Calculated properties

α-quartz silicon dioxide, (Oᵢ + Ge_Si) complex, charge -1, spin 1/2, about C1 symmetry, nucleus: O with 1 Si at 1.70 Å and 1 Ge at 1.91 Å, part of the defect and with the most spin by PBEsol on HSE06 geometries -> isotropic ¹⁷O hyperfine constant A_iso -7.38 MHz, ¹⁷O anisotropic hfi parameter (A∥ − a)/2 -83.8 MHz, quadrupolar coupling constant χ of oxygen-17 -6.78 MHz, spin density integrated over the atom's Voronoi cell 0.511 electrons
m-hafnium dioxide, P_Hf, charge 0, spin 1/2, about C1 symmetry, nucleus: O with 1 P at 1.57 Å and 2 Hf at 2.21 to 2.29 Å, 1.57 Å from the atom with the most spin by HSE06 (remark: this charge is never the stable one) -> isotropic ¹⁷O hyperfine constant A_iso -46.8 MHz, ¹⁷O anisotropic hfi parameter (A∥ − a)/2 -15.1 MHz, quadrupolar coupling constant χ of oxygen-17 -6.04 MHz, EFG asymmetry (Vxx − Vyy)/Vzz 0.33, spin density integrated over the atom's Voronoi cell 0.082 electrons, site-projected net spin of s character (PAW sphere) 0.006 electrons
alpha-aluminium oxide, (Hᵢ + N_O) complex, charge -1, spin 1/2, about C1 symmetry, nucleus: O with 4 Al at 1.83 to 2.00 Å and 1 H at 2.02 Å, 2.02 Å from the atom with the most spin by DD-PBE0 on HSE06 geometries (remark: this charge is never the stable one) -> isotropic ¹⁷O hyperfine constant A_iso -42.0 MHz, ¹⁷O anisotropic hfi parameter (A∥ − a)/2 -9.99 MHz, quadrupolar coupling constant χ of oxygen-17 1.95 MHz, spin density integrated over the atom's Voronoi cell 0.054 electrons